Calculated properties

MACE-MPA-0 (machine-learned potential) predicts that tetragonal AgCu₅P [P4/mmm, No. 123] has an elastic modulus C44 of 39.00 GPa, a Hill-averaged Poisson ratio of 0.364, a polycrystalline longitudinal elastic wave velocity v_l of 4.429 km s⁻¹, an aggregate shear-wave velocity V_S of 2.048 km s⁻¹ and an elastic Debye temperature θ_D of 287.0 K. PET-OMat-S (machine-learned potential) gives rhombohedral Ag₂Cu₄Al [R3m, No. 160] an elastic modulus C44 of 30.07 GPa, a Hill-averaged Poisson ratio of 0.373, a polycrystalline longitudinal elastic wave velocity v_l of 4.329 km s⁻¹, an aggregate shear-wave velocity V_S of 1.948 km s⁻¹ and an elastic Debye temperature θ_D of 270.2 K. In experiments on unstrained WO3 (phase not stated), the Debye temperature is 380 K (1 to 55 K, calorimetric, heat capacity). PBEsol gives rhombohedral WO₃ [R3̄c, No. 167] (on the lattice of TeO3) an elastic modulus C44 of 93.56 GPa, a Hill-averaged Poisson ratio of 0.102, a polycrystalline longitudinal elastic wave velocity v_l of 4.820 km s⁻¹, an aggregate shear-wave velocity V_S of 3.210 km s⁻¹ and an elastic Debye temperature θ_D of 460.4 K. PET-OMat-S (machine-learned potential) gives tetragonal Y₅CoPd₄ [P4/mmm, No. 123] an elastic modulus C44 of 30.91 GPa, a Hill-averaged Poisson ratio of 0.336, a polycrystalline longitudinal elastic wave velocity v_l of 4.255 km s⁻¹, an aggregate shear-wave velocity V_S of 2.115 km s⁻¹ and an elastic Debye temperature θ_D of 255.4 K.